Simulation summary

Within HSE, the complex formed by Li replacing Ga and Fe replacing Ga in α-gallium nitride (charge 0, spin 5/2, about C1 symmetry, nucleus: Ga with 4 N at 1.93 to 1.95 Å, 4.51 Å from the atom with the most spin) (remark: the ground state is unsure; may be spin-contaminated; the isotropic part lacks core polarization) is found to have an isotropic hyperfine parameter a(⁶⁹Ga) of -21.0 MHz and a ⁶⁹Ga anisotropic hyperfine parameter b (A∥ = a + 2b) of 0.27 MHz.